Computed values

[PBEsol (partly with r2SCAN force constants) + T-matrix and Boltzmann transport] bixbyite indium oxide, Ta_In center, C2 site of the In sublattice, net charge +2, 1x10^20 defects per cm^3, ignoring scattering by free electrons and holes (remark: the same calculation in r2SCAN missed its lab check on dopants that give free carriers; the defect's scattering is probably a little low): mean phonon-defect scattering rate (0.5 THz) = 0.027 ns⁻¹, mean phonon-defect scattering rate (1 THz) = 0.45 ns⁻¹, mean phonon-defect scattering rate (1.5 THz) = 2.5 ns⁻¹, mean phonon-defect scattering rate (2 THz) = 11 ns⁻¹, mean phonon-defect scattering rate (3 THz) = 60 ns⁻¹, mean phonon-defect scattering rate (4 THz) = 62 ns⁻¹